DFT results

- FeNiGaAl in Pmmm: r2SCAN d_NN(Fe–Ga) 2.50 Å, d_NN(Ni–Al) 2.50 Å
- NaMgRuCl₆ in P3̄1c: r2SCAN d_NN(Ru–Cl) 2.38 Å, d_NN(Mg–Cl) 2.50 Å, d_NN(Na–Cl) 2.81 Å
- LaPdGa₃ in Cmcm: r2SCAN d_NN(Pd–Ga) 2.51 Å, d_NN(La–Ga) 3.17 Å
- Ti₄ZnBi₂ in I4/mcm: r2SCAN closest Zn–Zn contact distance 2.50 Å, d_NN(Ti–Zn) 2.69 Å, d_NN(Ti–Bi) 2.91 Å
- LaCu₁₀Ag in Pmmm: r2SCAN closest Cu–Cu contact distance 2.42 Å, d_NN(Cu–Ag) 2.65 Å, d_NN(La–Cu) 2.97 Å
- Ba2ZrOSe3 in Immm: r²SCAN+rVV10 d_NN(Zr–O) 2.07 Å, d_NN(Zr–Se) 2.64 Å, d_NN(Ba–Se) 3.24 Å
- Ba₂CuUO₆ in I4/mmm: r2SCAN d_NN(Cu–O) 1.98 Å, d_NN(U–O) 2.02 Å, d_NN(Ba–O) 2.89 Å
- Tl₂BiCuCl₆ in I4mm: r²SCAN+rVV10 d_NN(Cu–Cl) 2.43 Å, d_NN(Bi–Cl) 2.68 Å, d_NN(Tl–Cl) 3.42 Å
- Ca3CuGa3Ge2 in P-62m: r2SCAN d_NN(Cu–Ga) 2.70 Å, d_NN(Ga–Ge) 2.74 Å, d_NN(Ca–Cu) 2.91 Å
- Ca2Pt4SnGe3 in P-4m2: r2SCAN d_NN(Pt–Ge) 2.43 Å, d_NN(Pt–Sn) 2.63 Å, d_NN(Ca–Pt) 3.28 Å
- Ca2Ni2Ag in Immm: r2SCAN closest Ni–Ni contact distance 2.34 Å, d_NN(Ni–Ag) 2.62 Å, d_NN(Ca–Ni) 2.94 Å
- ScRuPtZn in Pmmm: r2SCAN d_NN(Pt–Zn) 2.69 Å, d_NN(Sc–Ru) 2.69 Å
- Na₄FeU₃N₈ in C2/m: r2SCAN d_NN(U–N) 2.07 Å, d_NN(Fe–N) 2.10 Å, d_NN(Na–N) 2.51 Å
- Rb₂PbHgI₆ in P1: r²SCAN+rVV10 d_NN(Hg–I) 2.78 Å, d_NN(Pb–I) 2.97 Å, d_NN(Rb–I) 3.57 Å
- Rb₃AsSe₁₆ in Fd3̄: r²SCAN+rVV10 d_NN(As–Se) 2.33 Å, closest Se–Se contact distance 2.39 Å, d_NN(Rb–Se) 3.58 Å
- RbSnCl2F in P21/m: r²SCAN+rVV10 d_NN(Sn–F) 2.04 Å, d_NN(Sn–Cl) 2.83 Å, d_NN(Rb–F) 2.84 Å
- TlMoBr₅ in P1̄: r²SCAN+U+rVV10 d_NN(Mo–Br) 2.51 Å, d_NN(Tl–Br) 3.33 Å
- CsNpTe₂Cl in P2₁/m: r²SCAN+rVV10 d_NN(Np–Cl) 2.59 Å, d_NN(Np–Te) 3.00 Å, d_NN(Cs–Cl) 3.37 Å
- Nd₃S₂Cl₅ in P2₁/c: r²SCAN+rVV10 d_NN(Nd–S) 2.75 Å, d_NN(Nd–Cl) 2.80 Å
- BaMgRhIn₂ in P4/mmm: r2SCAN d_NN(Mg–Rh) 2.54 Å, d_NN(Rh–In) 2.59 Å, d_NN(Ba–In) 3.63 Å
- Ir₃Zn₂Ga₂ in R3̄m: r2SCAN d_NN(Ir–Ga) 2.49 Å, d_NN(Ir–Zn) 2.52 Å
- Ca₈RhIn₂ in C2/m: r2SCAN d_NN(Ca–Rh) 2.89 Å, d_NN(Ca–In) 3.22 Å
- Sc3NiCu2Al3 in P-62m: r2SCAN d_NN(Ni–Al) 2.45 Å, d_NN(Cu–Al) 2.67 Å, d_NN(Sc–Cu) 2.73 Å
- ZnNpF₆·3H₂O in C2/c: r2SCAN d_NN(O–H) 0.97 Å, d_NN(H–F) 1.68 Å, d_NN(Zn–F) 2.00 Å, d_NN(Np–F) 2.23 Å
- Y₂Pd₃GaSn₄ in P4̄m2: r2SCAN d_NN(Pd–Sn) 2.56 Å, d_NN(Ga–Sn) 2.71 Å, d_NN(Y–Sn) 3.28 Å
- ScRuSn in I4/mmm: r2SCAN d_NN(Ru–Sn) 2.74 Å, d_NN(Sc–Ru) 2.74 Å
- AuZr4N3 in P63/mmc: r2SCAN d_NN(Zr–N) 2.27 Å, d_NN(Au–Zr) 2.95 Å
- KCe(SO₄)₂ in P1̄: r²SCAN+U d_NN(S–O) 1.47 Å, d_NN(Ce–O) 2.45 Å, d_NN(K–O) 2.69 Å
- Ba₂Zn₆Si₃ in P6̄2m: r2SCAN d_NN(Zn–Si) 2.49 Å, d_NN(Ba–Si) 3.34 Å
- YZrNi₂P₂ in P6₃/mmc: r2SCAN d_NN(Ni–P) 2.23 Å, d_NN(Zr–Ni) 2.71 Å, d_NN(Y–P) 2.90 Å
- SrIrZnSn in R3m: r2SCAN d_NN(Ir–Zn) 2.58 Å, d_NN(Ir–Sn) 2.73 Å, d_NN(Sr–Ir) 3.28 Å
- ZrV₂Te₆ in C2/m: r²SCAN+rVV10 d_NN(V–Te) 2.72 Å, d_NN(Zr–Te) 2.85 Å